Computed values

DFT-PBEsol run on monoclinic TaVO5 [P2/m] finished: min. O–1NN distance = 1.659 Å, longest O bond length in the first coordination shell = 1.973 Å
DFT-PBEsol run on VO2(B) finished: min. O–1NN distance = 1.703 Å, longest O bond length in the first coordination shell = 2.230 Å
DFT-PBEsol run on tetragonal MoWO6 [P4mm], +3% uniaxial strain along [100], other dimensions held (remark: doubtful) finished: min. O–1NN distance = 1.703 Å